{"formula": "SnHfO₄", "sg": "Cmmm", "xc": "GGA-PBEsol", "lowest optical phonon at the zone centre (negative if imaginary) [cm⁻¹]": 119.2, "mean electronic relative permittivity": 4.522, "long-wavelength refractive index (mean over directions)": 2.127}
{"formula": "Pd2Si", "sg": "Fm-3m", "case": "+1.5% biaxial strain in the (001) plane", "xc": "BLYP", "lowest optical phonon at the zone centre (negative if imaginary) [cm⁻¹]": 138.5}
{"formula": "ZnBa₂TeO₆", "sg": "Fm3̄m", "xc": "MACE-MPA-0 (machine-learned potential)", "lowest optical phonon at the zone centre (negative if imaginary) [cm⁻¹]": 110.8}
{"formula": "InGaAlAs3", "sg": "P3m1", "xc": "PET-OMat-S (machine-learned potential)", "lowest optical phonon at the zone centre (negative if imaginary) [cm⁻¹]": 44.01}